Compound & System & Theory & Remark & Result \\
\hline
pristine (100) surface of TiN & reaction [C4H9S]* + MoO2Cl2 → Cl* + [C4H9S]MoO2Cl at a full inhibitor layer of butanethiol (bound by BuSH → C4H9S* + ½ H2; 5.6 per nm²), 1.78 nm² slab cell, gas phase at 10 Pa & transition-state theory on optB88-vdW//r²SCAN+rVV10 & not checked against measurements; from a constrained structure, not a true saddle; the reference layer relaxed to a lower form; the top may be a constrained point on the way into the layer; with estimated vibrations & Arrhenius activation energy E$_a$ with the adsorbed state as initial state, T = 400 °C 1.52 eV; log10 of the first-order rate constant for reaction of the adsorbed species, in s⁻¹, at 400 °C 0.8; log10 of the reaction probability at 400 °C -13.4 \\
bare Ru(10-10) & reaction Hf(NMe2)4 → C8H23HfN4* + H* (by C-H scission; Hf(NMe2)4 = tetrakis(dimethylamido)hafnium) at a full inhibitor layer of (dimethylamino)trimethylsilane (bound by SiMe3(NMe2) → SiC5H14N* + ½ H2; 2.2 per nm²), 0.92 nm² cell, gas at 10 Pa & transition-state theory on optB88-vdW//r²SCAN+rVV10 & not checked against measurements; crowded by its periodic images; its electronic state is in doubt; r2SCAN+rVV10's magnetism here may be an artefact; with estimated vibrations & Arrhenius activation energy E$_a$ with the adsorbed state as initial state, T = 250 °C 0.83 eV; log10 of the first-order rate constant for reaction of the adsorbed species, in s⁻¹, at 250 °C 0.4 \\
bare Cu(111) surface & reaction [C5H7O2]* + Ru(PhEt)(Et-chd) → [C5H7O2]Ru(PhEt)* + Et-chd (Ru(PhEt)(Et-chd) = (1-ethyl-1,4-cyclohexadiene)(ethylbenzene)ruthenium) at a full inhibitor layer of acetylacetone (enol) (bound by Hacac → C5H7O2* + ½ H2; 2.7 per nm²), less one molecule per cell,, 1.48 nm² slab cell, gas phase at 10 Pa & transition-state theory on optB88-vdW//r²SCAN+rVV10 & not checked against measurements; from a constrained structure, not a true saddle; the constraint may raise the top; the true top may be higher; with estimated vibrations & Arrhenius activation energy E$_a$ with the adsorbed state as initial state, T = 250 °C 1.56 eV; log10 of the first-order rate constant for reaction of the adsorbed species, in s⁻¹, at 250 °C 0.9; log10 of the reaction probability at 250 °C -6.1 \\
bare W(110) surface & reaction MoO2(acac)2 → MoO(acac)2* + O* (MoO2(acac)2 = bis(acetylacetonato)dioxomolybdenum) at a full inhibitor layer of butanethiol (bound by BuSH → C4H9S* + ½ H2; 6.1 per nm²), 1.48 nm² slab cell, gas phase at 10 Pa & transition-state theory on rev-vdW-DF2//r²SCAN+rVV10 & not checked against measurements; from a constrained structure, not a true saddle; with estimated vibrations & Arrhenius activation energy E$_a$ with the adsorbed state as initial state, T = 250 °C 6.14 eV; log10 of the first-order rate constant for reaction of the adsorbed species, in s⁻¹, at 250 °C -50.0; log10 of the reaction probability at 250 °C -63.9 \\
amorphous Si$_3$N$_4$ film surface with NH$_2$ and NH site densities of 4.3 and 4.3 nm⁻², respectively & reaction [C2H4S2]H* + Ru(EtCp)2 → [C2H4S2]Ru(EtCp)* + EtCpH (Ru(EtCp)2 = bis(ethylcyclopentadienyl)ruthenium) at a full inhibitor layer of 1,2-ethanedithiol (bound by ethanedithiol + NH2* → C2H5S2* + NH3; 3.4 per nm²), 1.16 nm² slab cell, gas phase at 10 Pa & transition-state theory on r²SCAN+rVV10 & not checked against measurements; crowded by its periodic images; its edge-sharing tetrahedra may be unusually reactive; one patch of a glass that a learned potential made; the reference layer relaxed to a lower form; the slab has a lower form; with estimated vibrations & Arrhenius activation energy E$_a$ with the adsorbed state as initial state, T = 250 °C 1.60 eV; log10 of the prefactor of the reaction from the adsorbed state in s⁻¹ at 250 °C 13.7; log10 of the first-order rate constant for reaction of the adsorbed species, in s⁻¹, at 250 °C -1.7 \\
(2×1) oxygen-covered Mo(110) surface (½ ML in threefold sites) & reaction [C4H9S]* + HfCl4 → Cl* + [C4H9S]HfCl3* at a full inhibitor layer of butanethiol (bound by BuSH → C4H9S* + ½ H2; 5.0 per nm²), less one molecule per cell,, 1.82 nm² slab cell, gas phase at 10 Pa & transition-state theory on rev-vdW-DF2//r²SCAN+rVV10 & not checked against measurements; from a constrained structure, not a true saddle; the reference layer relaxed to a lower form; the top may be a constrained point on the way into the layer; with estimated vibrations & Arrhenius activation energy E$_a$ with the adsorbed state as initial state, T = 250 °C 0.40 eV; log10 of the first-order rate constant for reaction of the adsorbed species, in s⁻¹, at 250 °C 8.2; common logarithm of the rate coefficient for the reverse process (per second) at 250 °C 0.9; lg(r$_f$ / s⁻¹) per site, reverse reaction excluded, T = 250 °C -1.5 \\
amorphous HfO$_2$ surface with an OH density of 6.7 nm⁻² & reaction O-H* + ZrCp(NMe2)3 → O-Zr(C5H5)(NMe2)2* + HNMe2 (ZrCp(NMe2)3 = (cyclopentadienyl)tris(dimethylamido)zirconium) at a full inhibitor layer of aniline (bound by aniline + OH* → C6H6N* + H2O; 4.2 per nm²), 1.19 nm² slab cell, gas phase at 10 Pa & transition-state theory on HSE06-D3(BJ)//r²SCAN+rVV10 & not checked against measurements; a surface atom is drawn up, over an unknown barrier; from a constrained structure, not a true saddle; one patch of a glass that a learned potential made; with estimated vibrations & Arrhenius activation energy E$_a$ with the adsorbed state as initial state, T = 250 °C 2.33 eV; log10 of the first-order rate constant for reaction of the adsorbed species, in s⁻¹, at 250 °C -12.7; common logarithm of the rate coefficient for the reverse process (per second) at 250 °C 10.7; log10 of the reaction probability at 250 °C -25.1 \\
disordered RuO2 layer on Ru(0001), with 3.8 OH per nm² (a model of ruthenium's native oxide) & reaction Ru(EtCp)2 → C14H17Ru* + H* (by C-H scission; Ru(EtCp)2 = bis(ethylcyclopentadienyl)ruthenium) at a full inhibitor layer of acetic acid (bound by AcOH + OH* → C2H3O2* + H2O; 3.8 per nm²), 1.57 nm² cell, gas at 10 Pa & transition-state theory on optB88-vdW//r²SCAN+rVV10 & not checked against measurements; an unconfirmed saddle; its electronic state is in doubt; one patch of a glass that a learned potential made; with estimated vibrations & Arrhenius activation energy E$_a$ with the adsorbed state as initial state, T = 250 °C 1.83 eV; log10 of the first-order rate constant for reaction of the adsorbed species, in s⁻¹, at 250 °C -4.0; common logarithm of the rate coefficient for the reverse process (per second) at 250 °C 6.5; lg(r$_f$ / s⁻¹) per site, reverse reaction excluded, T = 250 °C -6.1 \\
amorphous SiO$_2$ surface with an OH density of 4.1 nm⁻² & reaction O-H* + Ru(EtCp)2 → O-Ru(EtCp)* + EtCpH (Ru(EtCp)2 = bis(ethylcyclopentadienyl)ruthenium) at a full inhibitor layer of (dimethylamino)dimethyl(octyl)silane (bound by SiMe2(nOct)(NMe2) + H* → SiC10H23* + C2H7N; 2.8 per nm²), less one molecule per cell,, 1.45 nm² slab cell, gas phase at 10 Pa & transition-state theory on optB88-vdW//r²SCAN+rVV10 & not checked against measurements; an unconfirmed saddle; one patch of a glass that a learned potential made; the reference layer relaxed to a lower form; the slab has a lower form; with estimated vibrations & Arrhenius activation energy E$_a$ with the adsorbed state as initial state, T = 250 °C 1.97 eV; log10 of the first-order rate constant for reaction of the adsorbed species, in s⁻¹, at 250 °C -7.9; common logarithm of the rate coefficient for the reverse process (per second) at 250 °C 10.6; log10 of the reaction probability at 250 °C -16.0 \\
amorphous MoO3 with 4.1 OH per nm² (a model of molybdenum's native oxide) & reaction C4H10O3P* + H2 → BuPO3H2 + H* at a full inhibitor layer of butylphosphonic acid (bound by BuPO3H2 + OH* → PC4H10O3* + H2O; 3.4 per nm²), 1.46 nm² cell, gas at 10 Pa & transition-state theory on r²SCAN+rVV10 & this method missed its lab check on layers' densities and losses; an upper limit; from a constrained structure, not a true saddle; one patch of a glass that a learned potential made; the reference surface relaxed to a lower form; with estimated vibrations & Arrhenius activation energy E$_a$ with the adsorbed state as initial state, T = 250 °C 1.41 eV; log10 of the prefactor of the reaction from the adsorbed state in s⁻¹ at 250 °C 11.6; log10 of the first-order rate constant for reaction of the adsorbed species, in s⁻¹, at 250 °C -1.9; log10 of the reaction probability at 250 °C -15.2 \\
hydroxylated (0001) face of hexagonal La$_2$O$_3$ at an areal OH density of 10.0 nm⁻² & reaction Ru(tmm)(CO)3 → RuC7H6O3* (in which the surface's O-H bond parts; Ru(tmm)(CO)3 = tricarbonyl(trimethylenemethane)ruthenium) at a full inhibitor layer of butanethiol (bound by BuSH + OH* → C4H9S* + H2O; 5.8 per nm²), less one molecule per cell,, 1.20 nm² slab cell, gas phase at 10 Pa & transition-state theory on HSE06-D3(BJ)//r²SCAN+rVV10 & not checked against measurements; a higher saddle may lie on the way; an unconfirmed saddle; the slab has a lower form; the surface has many forms, and lower ones may exist; with estimated vibrations & Arrhenius activation energy E$_a$ with the adsorbed state as initial state, T = 250 °C 2.41 eV; log10 of the first-order rate constant for reaction of the adsorbed species, in s⁻¹, at 250 °C -10.9; lg(r$_f$ / s⁻¹) per site, reverse reaction excluded, T = 250 °C -19.3 \\
bare NiSi(010), in the setting Pnma, whose b is the shortest axis & reaction Hf(NEtMe)4 → HfC9H24N3* + C3H8N* (Hf(NEtMe)4 = tetrakis(ethylmethylamido)hafnium), 2.26 nm² cell, gas at 10 Pa & transition-state theory on rev-vdW-DF2//r²SCAN+rVV10 & this method missed its lab check on sticking probabilities; the slab has a lower form & Arrhenius activation energy E$_a$ with the adsorbed state as initial state, T = 250 °C 0.19 eV; log10 of the first-order rate constant for reaction of the adsorbed species, in s⁻¹, at 250 °C 11.4; common logarithm of the rate coefficient for the reverse process (per second) at 250 °C 6.6; log10 of the reaction probability at 250 °C 0.0 \\